Compound	Space group	Case	Theory	Remark	Result	lab value
AgMgBa	Pnma	Pb at the Mg position, 1 in 8	HSE06 hybrid DFT	-	mean density of states in a window of roughly ±0.4 eV centred on E_F 0.541 states/eV per atom	-
SnSrCs2GeSe4	Cm	-	revTPSS	doubtful: it includes the strain energy of another functional's geometry	formation enthalpy -1.13 eV atom⁻¹	-
Al5GaSb6	R3	Hg at the Ga position, 1 in 4	PET-OMAD-S (machine-learned potential)	-	substitution energy E_sub 0.79 eV	-
WCaBaO3F4	Cc	-	DFT-LDA	doubtful	CBM effective mass 2.10 m₀	-
B20 NiSi	-	(0 0 1) face, 8.9 Å film	r2SCAN meta-GGA	-	electron work function 4.80 eV	NiSi (Pnma): work function 4.82 eV
Ag2S	P2_12_12_1	(0 0 1) face, 10.6 Å film	r²SCAN+D3(BJ)	-	E_vac − E_CBM 5.13 eV	Ag2S (P21/c): electron affinity 3.66 eV
A15 AlNb3	Pm-3n	Au at the Nb position, 1 in 24	r2SCAN meta-GGA	-	unit-cell parameter a 5.178 Å; ⟨d⟩ from the doped site to its 14 NNs 3.033 Å; ΔV_atom/V_atom -0.264 %	-
Zn4Mg8Sr	C2/m	neutral Mg antisite on the Zn site, 26-atom cell, from the pure elements	DFT (PBEsol)	-	energy of formation 0.34 eV	-
GaZn3Ba	I4mm	-	BEEF-vdW	-	mean density of states in a window of roughly ±0.2 eV centred on E_F 0.605 states/eV per atom	-
TiCo3	I4/mmm	(100) surface, 5.3 Å film	DFT (PBEsol)	-	mean nearest-neighbor separation 2.447 Å; film thickness t from the outermost nuclear positions 3.558 Å; shortest interatomic contact 2.409 Å	-
Rh3Ti2Mg	P4/mmm	neutral Mg-site vacancy, 24-atom cell	v2-sregTM	-	mean density of states in a window of roughly ±0.4 eV centred on E_F 0.696 states/eV per atom	-
Sn4Au3	-	film, in (100) orientation,, about 8 Å thick (on the ordered crystal's own axes), with In for the outermost Sn	HSE06 hybrid DFT	-	electron work function 4.12 eV	-